Simulation summary

[PBE] hexagonal iron germanide (P6/mmm), no spin: total energy with respect to the ferromagnetically initialised solution = 221.7 meV per Fe atom
[r2SCAN] tetragonal FeZrRbAs2 (I-4m2), no spin (remark: doubtful: it includes the strain energy of another functional's geometry): total energy with respect to the ferromagnetically initialised solution = 1443 meV per Fe atom
[r2SCAN] SbFeO3 (R3c), spins alternating (0001) planes (remark: doubtful: it includes the strain energy of another functional's geometry): total energy with respect to the ferromagnetically initialised solution = -908.2 meV per Fe atom
[r2SCAN+rVV10] tetragonal iron tellurate (P42/mnm), spins alternating (100) planes (remark: doubtful: it includes the strain energy of another functional's geometry): total energy with respect to the ferromagnetically initialised solution = -782.0 meV per Fe atom
[LDA+U] CrVO4-type ferric phosphate, spins alternating (001) planes (remark: doubtful: it includes the strain energy of another functional's geometry): total energy with respect to the ferromagnetically initialised solution = -35.03 meV per Fe atom
[r2SCAN] SrFe2P4O14 (P-1), spins alternating (001) planes (remark: doubtful: it includes the strain energy of another functional's geometry): total energy with respect to the ferromagnetically initialised solution = -22.03 meV per Fe atom
[r2SCAN] antiperovskite GaFe3C, no spin (remark: doubtful: it includes the strain energy of another functional's geometry): total energy with respect to the ferromagnetically initialised solution = 276.2 meV per Fe atom
[WC] rhombohedral Fe2BiScO6 (R3), no spin (remark: doubtful: it includes the strain energy of another functional's geometry): total energy with respect to the ferromagnetically initialised solution = 351.8 meV per Fe atom